Q: What does DFT (r2SCAN) give for Ba2Mg16Ag (#160)?
A: The nearest-neighbour bond length d(Mg–Ag) is 2.88 angstrom, the closest Mg–Mg contact distance is 3.00 angstrom, the nearest-neighbour bond length d(Ba–Ag) is 3.65 angstrom and the nearest-neighbour bond length d(Ba–Mg) is 3.76 angstrom.

Task: estimate the hybrid DFT (HSE06) result for MgNb3Se6 (P6322).
Answer: calculated VBM–CBM gap 0.00 eV

Q: What does r²SCAN+rVV10 give for K4Pu3ZrSe8 (R-3m)?
A: The calculated VBM–CBM gap is 0.00 eV.

Q: What does DFT (r2SCAN) give for BaPt5Sn2 (#71)?
A: The interband part of Im ε(ω) at a photon energy of 0.5 eV is 78, the interband part of Im ε(ω) at a photon energy of 0.75 eV is 46, the interband part of Im ε(ω) at a photon energy of 1 eV is 33, the interband part of Im ε(ω) at a photon energy of 1.25 eV is 27, the interband part of Im ε(ω) at a photon energy of 1.5 eV is 26 and the interband part of Im ε(ω) at a photon energy of 2 eV is 22.

Q: What does hybrid DFT (HSE06) give for alpha-SrCN2 (Pnma)?
A: The calculated VBM–CBM gap is 4.84 eV.

Q: What does DFT (r2SCAN) give for Ca2PdPtSn4 (#38)?
A: The density of states at the Fermi level is 0.31 per eV per atom.

Task: estimate the r²SCAN+rVV10 result for CaPb3S4 (Cmmm).
Answer: electron mass parallel to the a-axis 0.15 m0, me*[001] 0.16 m0 and electron effective mass along [010] 0.60 m0

Task: estimate the r²SCAN+rVV10 result for Ba2Sr4Sb3O2 (#139).
Answer: real part ε1 of the complex permittivity for 633 nm light 5.6 and absorptive part ε2 of the complex permittivity for 633 nm light 0.81